Ba6TiSiO10 (I-42m, No. 121) by PBE (remark: doubtful: it includes the strain energy of another functional's geometry) → formation energy -2.86 eV per atom
fluorite-type PtAl2 (Fm-3m) by WC → density of states within about 0.2 eV of the Fermi level 0.390 states/eV per atom, mean Fermi velocity 9.975 10⁵ m/s
ordered Sc0.75Al0.25N (Cmmm, No. 65), +2% [001] uniaxial strain by PBEsol → energy relative to the unstrained cell 5.028 meV/atom, uniaxial stress, positive in tension 7.553 GPa
Ce2SnSiO8 (I-4m2, No. 119), -2% (110) biaxial strain by PBE → energy relative to the unstrained cell 6.320 meV/atom, mean in-plane stress, positive in tension -3.572 GPa
ordered Hf0.75Ti0.25S2 (P2/m, No. 10) by PET-OMAD-S+D3(BJ) (machine-learned potential) → formation energy -1.64 eV per atom
TiZrSe4 (P-6m2) by r²SCAN (remark: doubtful) → density of states within about 0.2 eV of the Fermi level 0.191 states/eV per atom
Y2AlBN4 (Cm, No. 8), at 7.5 gigapascals by PBE0@PBE → calculated band gap 3.73 eV
copper thallium selenide (Cu2TlSe2) (I4/mmm, No. 139) by r²SCAN → density of states within about 0.2 eV of the Fermi level 0.466 states/eV per atom